DFT results

Compound & Case & Functional & Normal kinetic energy of the N atom at 3.66 fs [eV] & Normal kinetic energy of the N atom at 7.65 fs [eV] & Normal kinetic energy of the N atom at 11.51 fs [eV] & Normal kinetic energy of the N atom at 17.58 fs [eV] & Normal kinetic energy of the N atom at 25.24 fs [eV] & Normal kinetic energy of the N atom at 33.28 fs [eV] \\
\hline
AlN(0001):OH(0.75 ML)+H$_{2}$O(0.25 ML) on top Al atoms & recoil ejection of N from the surface, 16.32 eV primary knock-on atom N, 2.87 Å deeper than the outermost atom, 4 N–Al bonds to the slab, directed along the normal toward vacuum, 1.00 nm² cell, 0 K, one simulation & r²SCAN molecular dynamics & 14.59 & 11.40 & 7.47 & 4.02 & 2.92 & 2.30 \\